Calculated properties

| formula | case | method | remark | ground-state QTAIM charge of Hf [e] | final-state partial charge on Hf from Bader analysis, including the charge of the core hole [e] | range of initial-state Hf 4f7/2 core-level shifts among like atoms (max − min) [eV] |
|---|---|---|---|---|---|---|
| fluorinated (001) surface of monoclinic HfO2 with a bridging F coverage of 7.6 nm⁻² | surface Hf atom (bonded to 4 O and 2 F, and to N of the adsorbate; 0.9 Å below the adsorbate-free surface's top heavy atom; one of 2 alike) beside intact adsorbed HfCp(NMe2)3, at a coverage of 0.95/nm² | r2SCAN on r2SCAN+rVV10 geometries | one of several forms of this termination; the surface is metastable, as it has a lower form | 2.65 | 2.78 | 0.16 |